First-principles data

Crystal  Theory  Mo-Br separation at the saddle point for the dissociating bond [Å]  Magnitude of the TS imaginary frequency with the slab atoms held fixed [1/cm]  net charge on the adsorbate at the saddle point (Bader partitioning) [e]  Zero-point energy correction to the forward activation energy [eV]
the reaction MoBr2* → MoBr* + Br* on Mo/Si-terminated tetragonal MoSi2(110)  rev-vdW-DF2  3.48  46  -0.78  -0.02